Compound & Functional & W$_{sep}$ [J m⁻²] & Shortest distance across the interface [Å] & Dipole-induced potential shift at the interface [eV] \\
\hline
cubic PbS(111)/rhombohedral MoS$_{2}$(0001) junction & r2SCAN+rVV10 & 0.26 & 3.27 & -0.59 \\
P-4m2 InGaAs2(100) [zincblende (110)] on R3m BaTiO3(11-20) & r2SCAN+rVV10 & 1.09 & 2.20 & 1.25 \\